When atomic N_ads on the (0001) face of ruthenium (P63/mmc) (unreconstructed, with the A step (close-packed, with a square microfacet), on the vicinal (01-19) surface with terraces 10.5 Å wide on average, between A and B steps in turn, one N per 8.1 Å of step, with N at the step, bonded to 1 Ru of the step's edge) is calculated with DFT-PBEsol (remark: not checked against measurements; on a coarse k-mesh; may be a saddle), the energy above the most favorable binding site at the step is 1.69 eV.

We ran DFT-PBEsol on atomic Cl_ads on the (111) face of copper (Fm-3m) (unreconstructed, with the B step (close-packed, with a triangular microfacet), on the vicinal (332) surface with terraces 11.7 Å wide, one Cl per 7.6 Å of step, with Cl at the step, bonded to 1 Cu of the step's edge and 1 Cu of the terrace) (remark: not checked against measurements; on a coarse k-mesh; may be a saddle) and found that its energy above the most favorable binding site at the step is 0.39 eV.